interstitial oxygen in a monoclinic ZrO2(010) stack between TiN(001) electrodes, located in the electrode at a distance of 4.1 Å from interface #1, areal concentration 9.2×10¹³ cm⁻²
functional: HSE06 hybrid DFT
remark: one site in one model; the defect moves or rebonds away from this site; only metastable here
Q_Bader(O): -1.47 e